{"formula": "SnGeSeTe", "sg": "R3m", "case": "(11-20) surface, 8.5 Å film", "xc": "PET-MAD-S 1.6 (machine-learned potential)", "surface energy [J m-2]": 0.3}
{"formula": "InGaP2", "sg": "P3m1", "case": "(11-20) surface, 6.0 Å film", "xc": "DFT-LDA", "remark": "doubtful: it includes the strain energy of another functional's geometry", "surface energy [J m-2]": 0.8}